DFT results

RbK2MnO3 in C2/m by PBE+U -> largest spin moment on one atom 3.750 μB
TlFeHfF7 in Cmcm by DFT-r2SCAN -> largest spin moment on one atom 3.730 μB
SbFeO3 in R3m by revTPSS (remark: not the ground state) -> largest spin moment on one atom 3.027 μB
Sr3Fe2TeO9 in P-3m1 by DFT-r2SCAN -> largest spin moment on one atom 3.960 μB
MnNi4Zn3O8 in C2/m by DFT-r2SCAN -> largest spin moment on one atom 4.500 μB
Mn2SeO6 in P4_2/mnm by PBE+U -> largest spin moment on one atom 3.920 μB
TiHf2NbO8 in C2/m by BLYP -> largest spin moment on one atom 0.521 μB
TiTaMn4 in C2/m by DFT-PBE -> largest spin moment on one atom 1.230 μB